Computed values

[HSE06 ΔSCF] a-ZrO2 on a-Al2O3, O atom (bonded to 3 Al at 1.78 to 1.84 Å; 3.4 Å from the defect's centre; 4.6 Å into the amorphous Al2O3 from the other interface) at an O vacancy (charge +2; 5.2 Å into the amorphous Al2O3 from the interface) in a stack (remark: atoms' shifts narrowly missed their lab check; one small model of the interface; includes a wider rearrangement of the stack; includes this model's interface dipole): ΔBE(O 1s) vs. the interior mean of defect-free amorphous ZrO2 = 2.07 eV
[PBEsol] Rh(111) with no preadsorbed species, band of the skeletal bend at CH bonded to two C and Rh (mixed with the skeletal bend at Rh bonded to two C and 9 Rh; the highest in wavenumber of 3 such; one mode per cell) at the reacting site before the step C5H5* + H* → CpH (earlier: CpH dissociates at a bond to H), A_cell = 1.0 nm² (remark: not checked against measurements): IR band intensity per simulation cell (electric field along the surface normal) = 0.2 km/mol
[HISS] rhombohedral LaAlO3 in R-3c, Ca_La, spin magnetic moments of 1 and 0 μB in charge states 0 and -1, respectively (remark: such values missed their lab check): effective phonon energy ħΩ in charge state 0, along the 0/-1 configuration coordinate = 30 meV, Franck–Condon shift d_FC in charge state -1, from the geometry of charge state 0 = 1.37 eV, Huang–Rhys factor S for relaxation in charge state -1 from the geometry of charge state 0 = 36, effective phonon energy ħΩ in charge state -1, along the 0/-1 configuration coordinate = 33 meV, emission linewidth at 0 K for electron capture by the 0 charge state = 0.58 eV
[ωB97M-V//r2SCAN+rVV10] amorphous SiO2 with 4.1 F per nm², etch step (*O)SiF3 + CF3(g) → *OCF3 + SiF3(g) (CF3• breaking the last Si-O back bond, from the O side; once the site has reacted with 1 HF), at a site where one Si atom starts bonded to F at 1.56, F at 1.56, F at 1.57, O at 1.60 Å, 1.45 nm² cell (remark: r2SCAN+rVV10 missed its lab check on barriers; includes a rearrangement after desorption; one patch of a glass that a learned potential made; one site of one small amorphous model; semilocal DFT tends to lower or remove radicals' barriers; the surface is metastable, as it has a lower form): largest cumulative energy rise from any state to a later one on the reaction and desorption pathway = 2.65 eV
[LAK on r2SCAN geometries] a-InGaZnO (In:Ga:Zn = 1:2:1), Ga atom (bonded to 4 O at 1.81 to 1.95 Å), sample 5, generated by quenching, no defect introduced (remark: such values missed their lab check; a learned potential made the glass): ⁷¹Ga QCC (C_Q) = 23.5 MHz
[r2SCAN on r2SCAN+rVV10 geometries] amorphous-phase Y2Si2O7, one N2 molecule, at one cell's bottleneck, in a ring of 2 Y, 3 Si and 5 O atoms, centred 1.71 Å from the nearest atom of the undisturbed glass, closest contact N to O 2.18 Å (remark: not checked against measurements; a learned potential made the glass): E_TS − E_gas for permeation (TS: highest point of the easiest path through the glass, gas: free-gas reference state) = 2.80 eV, diffusion barrier (highest point on the lowest-barrier path through the glass, relative to the lowest-energy site) = 2.24 eV
[r2SCAN with half a core hole] a-InGaZnO (In:Ga:Zn = 2:3:1), O atom (neighbours Ga at 1.87 Å (which has 4 O), Ga at 1.88 Å (4 O), Ga at 1.92 Å (4 O); 2.9 Å from the defect) at an O vacancy (charge 0; the missing O was bonded to 1 In and 2 Ga; nearest metals Ga at 1.6 Å, In at 1.7 Å, Ga at 2.8 Å, Ga at 3.2 Å and Ga at 3.6 Å) (remark: such values missed their lab check; a learned potential made the glass; includes a lasting rearrangement of the glass): E_onset(with defect) − E_onset(without defect) for the same atom's O K-edge absorption = 0.38 eV, O K-edge XAS centroid shift vs. the same atom in the defect-free structure = 0.20 eV
[harmonic transition-state theory on RPBE//rev-vdW-DF2] surface reaction CHCHNCH_ads → CHCHN_ads + CH_ads on NiAl(100), Al termination: log₁₀ of the forward rate constant k_f (s⁻¹) at 200 °C = 6.3, log₁₀ of the forward rate constant k_f (s⁻¹) at 300 °C = 7.5, log₁₀ of the forward rate constant k_f (s⁻¹) at 400 °C = 8.3, lg(k_rev/s⁻¹) at 300 °C, site-normalised, unit coverages = -3.4